dielectric-dependent range-separated hybrid r²SCAN run on O on S's site in free-standing monolayer MoS2 (2H) under 4% biaxial tension finished: favored charge state with the Fermi energy at the gap centre = 0.00 e, sole thermodynamically stable charge = 0.00 e
rev-vdW-DF2 run on Au substitutional at the W site of freestanding single-layer 2H-WS₂ finished: favored charge state with the Fermi energy at the gap centre = 0.00 e
rev-vdW-DF2 run on an adatom of H on free-standing monolayer h-BN finished: favored charge state with the Fermi energy at the gap centre = -1 e
dielectric-dependent range-separated hybrid r²SCAN run on isolated Pt adatom on an unsupported InSe monolayer finished: favored charge state with the Fermi energy at the gap centre = 0.00 e, most positive stable charge state = 1 e, stable charge state, min. = -1 e
rev-vdW-DF2 run on V_Se in free-standing monolayer 1T-ZrSe₂ finished: favored charge state with the Fermi energy at the gap centre = 1 e
dielectric-dependent range-separated hybrid r²SCAN run on Ti interstitial within a freestanding 2H-WSe₂ monolayer finished: favored charge state with the Fermi energy at the gap centre = 0.00 e, most positive stable charge state = 1 e, stable charge state, min. = -1 e
dielectric-dependent range-separated hybrid r²SCAN run on free-standing GaS monolayer with Al at the Ga site (remark: a charge is only barely stable) finished: favored charge state with the Fermi energy at the gap centre = 0.00 e, most positive stable charge state = 1 e, stable charge state, min. = -1 e
rev-vdW-DF2 run on single Zr adatom on a freestanding 1T-ZrS₂ monolayer (remark: a further charge may be stable) finished: favored charge state with the Fermi energy at the gap centre = 1 e
dielectric-dependent range-separated hybrid r²SCAN run on O-for-Se substitution in a suspended 2H Janus MoSSe monolayer finished: favored charge state with the Fermi energy at the gap centre = 0.00 e, sole thermodynamically stable charge = 0.00 e
dielectric-dependent range-separated hybrid r²SCAN run on Si on Ga's site in free-standing monolayer GaSe finished: favored charge state with the Fermi energy at the gap centre = 1 e, most positive stable charge state = 1 e, stable charge state, min. = -1 e
rev-vdW-DF2 run on 2H-MoSe₂ (monolayer, free-standing), defect: V_Se finished: favored charge state with the Fermi energy at the gap centre = 0.00 e
rev-vdW-DF2 run on OH occupying one S site in an unsupported 1T-phase HfS₂ monolayer finished: favored charge state with the Fermi energy at the gap centre = 1 e
HSE run on V in place of Mo in free-standing 2H-MoTe₂ (monolayer) finished: favored charge state with the Fermi energy at the gap centre = -1 e, most positive stable charge state = 0.00 e, stable charge state, min. = -1 e
HSE run on F_P in free-standing monolayer phosphorene finished: favored charge state with the Fermi energy at the gap centre = 0.00 e, sole thermodynamically stable charge = 0.00 e
rev-vdW-DF2 run on Ti_ad on the Se-terminated surface of free-standing monolayer WSSe (Janus 2H) finished: favored charge state with the Fermi energy at the gap centre = 0.00 e
dielectric-dependent range-separated hybrid r²SCAN run on vacancy of S beside a vacancy of S across the layer in free-standing monolayer GeS (puckered) finished: favored charge state with the Fermi energy at the gap centre = 0.00 e, most positive stable charge state = 1 e, stable charge state, min. = -2 e
dielectric-dependent range-separated hybrid r²SCAN run on free-standing MoSi₂N₄ monolayer with Re at the Mo site finished: favored charge state with the Fermi energy at the gap centre = 1 e, most positive stable charge state = 1 e, stable charge state, min. = 0.00 e
r²SCAN+rVV10 run on W on Te's site in free-standing monolayer 2H-WTe2 finished: favored charge state with the Fermi energy at the gap centre = 0.00 e
dielectric-dependent range-separated hybrid r²SCAN run on free-standing SnO monolayer with S at the O site (remark: a further charge may be stable) finished: favored charge state with the Fermi energy at the gap centre = 0.00 e, most positive stable charge state = 1 e, stable charge state, min. = -1 e
dielectric-dependent range-separated hybrid r²SCAN run on single N adatom on a freestanding 1T-SnS₂ monolayer (remark: a further charge may be stable) finished: favored charge state with the Fermi energy at the gap centre = 0.00 e, most positive stable charge state = 2 e, stable charge state, min. = -1 e
dielectric-dependent range-separated hybrid r²SCAN run on substitutional zirconium on the nitrogen sublattice of an unsupported β-ZrNCl monolayer (remark: a further charge may be stable) finished: favored charge state with the Fermi energy at the gap centre = 2 e, most positive stable charge state = 2 e, stable charge state, min. = 0.00 e
HSE run on an adatom of Sb on free-standing monolayer antimonene (buckled honeycomb) finished: favored charge state with the Fermi energy at the gap centre = 0.00 e, most positive stable charge state = 0.00 e, stable charge state, min. = -1 e